Calculations on trigonal MoWSi4C6 (space group #156) with TM yield a volume of 11 Å³/atom.
With DFT (PBEsol), we obtain for CoPt3Si8 (space group Cmmm) a volume of 15 Å³/atom.
Calculations on Mg4HgZnO6 (space group C2/m) with DFT (r2SCAN) yield a formation energy of -2.2 eV/atom.
With BEEF-vdW, we obtain for φ-In2Ag (at 2 GPa) a lowest optical phonon at the zone centre (negative if imaginary) of 43.44 cm⁻¹.
Calculations on tetragonal ZnCdMg2S4 (space group #115) with MACE-MPA-0 (machine-learned potential) (remark: without LO-TO splitting) yield a highest zone-center phonon of 383 cm-1.
With rVV10, we obtain for TiSn2S6 (space group C2/m) a bulk modulus of 36 GPa.
With PBEsol0, we obtain for monoclinic WNiO4 (space group #13) (remark: not the ground state) a magnetic moment of 0.3 μB/atom.
Calculations on orthorhombic AlInSrTe2Se2 (space group #30) with DFT (PBEsol) yield a longitudinal speed of sound in a polycrystal of 3.091 km/s, a transverse speed of sound in a polycrystal of 1.757 km/s and an elastic Debye temperature of 185.5 K.
Calculations on tetragonal Sn2C (space group #119) with hybrid DFT (HSE06) yield a density of states within about 0.2 eV of the Fermi level of 0.262 states/eV per atom.
Calculations on tetragonal Pd4Ru2Sc3Zr3 (space group #139) with HISS yield a volume of 18 Å³/atom.
With DFT (LDA), we obtain for Sr2TiGaN (space group P4/mmm) a formation energy of -0.8 eV/atom.
With DFT (r2SCAN), we obtain for trigonal Al2Ga3InP6 (space group #156) a formation energy of -0.5 eV/atom.
Calculations on tetragonal VTaCu6S8 (space group #115) with hybrid DFT (HSE06) yield a volume of 21 Å³/atom.
Calculations on tetragonal TaRuO4 (space group #109) with hybrid DFT (HSE06) yield a shear modulus (Hill average) of 102.0 GPa, a Young's modulus (Hill average) of 270.4 GPa, an elastic constant C11 of 574.6 GPa, an elastic constant C12 of 34.12 GPa, an elastic constant C13 of 197.2 GPa and an elastic constant C33 of 328.4 GPa.
With r2SCAN+D3(BJ), we obtain for Sr3Bi2Se6 (space group R-3m) (-1.5% uniaxial strain along [1-100], other dimensions held) an energy relative to the unstrained cell of 1.791 meV/atom and a uniaxial stress, positive in tension of -1.304 GPa.
Calculations on WAl (space group P-6m2) with DFT (PBEsol) yield a bulk modulus of 212 GPa.
With PET-OMat-S (machine-learned potential), we obtain for trigonal Th2N2Se (space group #164) (+2% [1-100] uniaxial strain) an energy relative to the unstrained cell of 3.469 meV/atom and a uniaxial stress, positive in tension of 2.767 GPa.
With DFT (PBEsol), we obtain for tetragonal NbTa2Sb (space group #131) a resistivity at 300 K of 52 μΩ cm.
With DFT (PBEsol), we obtain for trigonal Pb2GeSe2Te (space group #156) a volume of 28 Å³/atom.
Calculations on MgCdMn4Te6 (space group P3m1) (on the lattice of MgCdZn4Te6) with DFT (r2SCAN) yield a lowest optical phonon at the zone centre (negative if imaginary) of 16.59 cm⁻¹.
Calculations on triclinic Fe4As3PTe4 (space group #1) with DFT (r2SCAN) (remark: doubtful) yield an electron effective mass of 2.29 m_e.
With hybrid DFT (HSE06), we obtain for SrTe (space group F-43m) (remark: doubtful: it includes the strain energy of another functional's geometry) a formation energy of -1.7 eV/atom.
With hybrid DFT (HSE06), we obtain for cubic Ru2VZr (space group #225) a computed band gap of 0.0 eV.
With WC, we obtain for trigonal VNb2Zr2N5 (space group #156) (remark: doubtful: it includes the strain energy of another functional's geometry) a formation energy of -1.4 eV/atom.